Simulation summary

[r²SCAN] KAgC (#12), non-spin-polarized: density = 3.49 g/cm³, cohesive energy = 3.45 eV/atom, states at Fermi level = 0.043 per eV per atom
[r²SCAN] cubic Mg2Ge(111) surface: surface energy = 0.65 J/m²
[revTPSS] MnRh3Al4 (#229): volume = 13.0 Å³ per atom
[r²SCAN] Ag2InGe (F-43m): density = 8.51 g/cm³, energy above competing phases = 293 meV/atom, cohesive energy = 2.75 eV/atom, states at Fermi level = 0.52 per eV per atom
[r²SCAN] NiCu6Sn (C2/m): energy of formation = -0.03 eV per atom
[r²SCAN] Zn2AuInO4 (#187): shear modulus = 39 GPa, Young's modulus = 108 GPa
[r²SCAN] ScGaO2 (P-1): volume = 12.9 Å³ per atom
[r2SCAN+U] Na2CrMoO4 (#10): density = 4.89 g/cm³, energy above competing phases = 13 meV/atom
[r2SCAN+rVV10] MgRh2Sb2 (#156), non-spin-polarized: density = 8.40 g/cm³, cohesive energy = 4.32 eV/atom, states at Fermi level = 0.402 per eV per atom
[r²SCAN] Y2Mg3C3 (P21/m), no spin: volume = 18.3 Å³ per atom
[r2SCAN+rVV10] ZrOSe2 (#11), non-spin-polarized: volume = 20.4 Å³ per atom
[r2SCAN+rVV10] HfCO4 (P1): density = 5.63 g/cm³, energy above competing phases = 41 meV/atom, cohesive energy = 6.88 eV/atom